First-principles data

At the SCAN level, KInS₂ in R3m (remark: doubtful) shows an electron band mass of 0.24 m_0.
At the PBEsol+D3 level, GaBP₂ in Cm shows an electron band mass of 0.31 m_0.
At the DFT-PBEsol level, CdSc₄P₄S in R3m shows an electron band mass of 2.90 m_0.
According to DFT-PBEsol, AgLiSn2Br6 in R3 has an electron band mass of 0.89 m_0.
At the DFT-r2SCAN level, TiSiC2 in P63mc shows an electron band mass of 0.41 m_0.
At the r²SCAN+D3(BJ)-ATM level, ZnGa2S2Te2 in P1 shows an electron band mass of 0.19 m_0.
According to DFT-r2SCAN, MgHgSiGeP₄ in I4̄ (remark: doubtful) has an electron band mass of 0.27 m_0.
According to r²SCAN+D4, Li₃H₃P₂ in Pm (remark: doubtful) has an electron band mass of 0.57 m_0.
According to r²SCAN+D3(BJ)-ATM, Cs₂TiI₂Br₄ in I4/mmm (remark: doubtful) has an electron band mass of 1.96 m_0.
According to DFT-PBEsol, K₄SnPbSe₂Te₂ in Pm has an electron band mass of 0.35 m_0.
At the TPSS level, Mg₂AsP₇ in P1 shows an electron band mass of 0.40 m_0.
At the rVV10 level, HfZrPtS₆ in P3m1 shows an electron band mass of 0.65 m_0.
According to DFT-PBEsol, RbCsI2S6 in Pm (remark: doubtful: the gap is so narrow that the bands may be inverted) has an electron band mass of 0.21 m_0.
At the LAK level, Mg₂AgInSe₄ in I4̄2m shows an electron band mass of 0.19 m_0.
At the vdW-DF-C09 level, FeAuF₆ in R3̄ shows an electron band mass of 1.31 m_0.
At the DFT-r2SCAN level, MgZnGe₂As₄ in Pc shows an electron band mass of 0.08 m_0.
At the DFT-PBEsol level, KCd₂InTeSe₃ in Cm shows an electron band mass of 0.11 m_0.
According to DFT-r2SCAN, Cu2ZnGeSeS2Te in Cm (remark: doubtful: the gap is so narrow that the bands may be inverted) has an electron band mass of 0.09 m_0.
According to DFT-PBEsol, Cd₃Zn₄S₇ in R3m has an electron band mass of 0.14 m_0.
According to DFT (LDA), TlMgYCl₆ in P312 (remark: doubtful) has an electron band mass of 2.38 m_0.
At the DFT-PBEsol level, Zr₂Pt₂GaAs in I4̄2d shows an electron band mass of 0.69 m_0.
At the DFT-r2SCAN level, ZrSiC₂ in P6₃mc shows an electron band mass of 0.25 m_0.
According to DFT-r2SCAN, TlInBr₃ in R3 has an electron band mass of 0.43 m_0.
According to EV93, MgBe₂ZnSe₄ in P4̄2m has an electron band mass of 0.25 m_0.
According to optB88-vdW, BaSrCa₂S₈ in P2 has an electron band mass of 0.68 m_0.
According to DFT-PBEsol, KNa2Cu3P2 in R-3m (remark: doubtful) has an electron band mass of 0.17 m_0.
At the DFT-r2SCAN level, Sr3GeO4 in Amm2 (remark: doubtful) shows an electron band mass of 0.48 m_0.
At the mBEEF level, Sr₂Ca₄TeSe₅ in C2/m (remark: doubtful) shows an electron band mass of 0.42 m_0.
At the DFT-r2SCAN level, Mg₂Si₂P₃Bi in C2 shows an electron band mass of 0.31 m_0.
According to DFT-PBEsol, LuSbO3 in R3m has an electron band mass of 0.66 m_0.
According to DFT-r2SCAN, BaFeSeO₆ in P312 (remark: doubtful) has an electron band mass of 5.00 m_0.
According to HLE17, MgZrIrIn in F4̄3m has an electron band mass of 0.71 m_0.